{"formula": "ordered Hf₀.₅Zr₀.₅O₂", "sg": "Pc", "case": "Y_Zr defect, μ_tot(q = 0) = 1 μB, μ_tot(q = -1) = 0 μB", "xc": "DD-r2SCAN", "remark": "the same atoms are lower as another defect; such values missed their lab check", "effective vibrational energy ħΩ of the charge 0 state along the 0/-1 configuration coordinate [meV]": 28, "relaxation energy in charge state -1, from the equilibrium geometry of charge state 0 [eV]": 1.34, "dimensionless Huang–Rhys coupling constant S for the defect relaxing in charge state -1 from its charge 0 geometry": 38, "effective vibrational energy ħΩ of the charge -1 state along the 0/-1 configuration coordinate [meV]": 30, "0 K emission peak width (FWHM) for capture of a CBM electron by the 0 charge state [eV]": 0.56}
{"formula": "zinc-blende ZnS", "sg": "F-43m", "case": "vacancy of Zn, net spin 1 μB at charge +1 and 0 μB at charge 0", "xc": "HSE", "remark": "such values missed their lab check", "effective vibrational energy ħΩ of the charge +1 state along the +1/0 configuration coordinate [meV]": 14, "relaxation energy in charge state 0, from the equilibrium geometry of charge state +1 [eV]": 0.46, "dimensionless Huang–Rhys coupling constant S for the defect relaxing in charge state 0 from its charge +1 geometry": 24, "effective vibrational energy ħΩ of the charge 0 state along the +1/0 configuration coordinate [meV]": 17, "0 K emission peak width (FWHM) for capture of a CBM electron by the +1 charge state [eV]": 0.25}